Computed values

At the r2SCAN+rVV10 level, a single Ru adatom on the Cu_0.75Sn_0.25 top layer of Cu(111) (remark: functionals disagree on its spin; the added element's arrangement is assumed) shows a distance to the closest Cu atom at the transition state for the easiest surface hop of 2.31 Å, an adatom height at the transition state of the easiest hop, relative to the clean surface's outermost atom of 1.28 Å, a q$_{Bader}$ at the saddle point of the easiest hop of -0.05 e and a magnitude of the adatom's Hirshfeld spin moment at the transition state of the lowest-barrier hop of 2.09 Bohr magnetons.